{"formula": "α-gallium nitride", "case": "(Fe(Ga)–Li(Ga)) defect complex, charge -2, spin 5/2, about Cs symmetry, nucleus: Ga with 4 N at 1.88 to 1.99 Å, 3.14 Å from the atom with the most spin, mean of 2 alike", "xc": "PBEsol on HSE06 geometries", "remark": "the isotropic part lacks core polarization", "isotropic ⁶⁹Ga hyperfine coupling a [MHz]": 23.1, "axial ⁶⁹Ga hyperfine coupling b (A∥ = a + 2b) [MHz]": 1.74}